Calculated properties

Formula & Symmetry & Theory & Unscreened Drude ħω_p [eV] & Minimum principal-axis bare plasma energy ħω_p,min [eV] & Lowest volume plasmon energy E$_{p}$ [eV] & Quasi-static Q$_{LSPR}$ (−ε$_{1}$/ε$_{2}$) at 633 nm & Solar absorptance of an opaque sample [%] & T$_{vis}$ of a 10 nm film [%] \\
\hline
trigonal ScMg$_{2}$Rh$_{3}$ & #164 & r2SCAN & 6.02 & 5.87 & 13.12 & 0.24 & 38 & 30 \\